Computed values

Calculations on CuPtY in Cmcm, no. 63 with DFT (r2SCAN) yield an ε1 at 633 nm of -2.9 and an optical dielectric constant (imaginary part, 633 nm) of 13.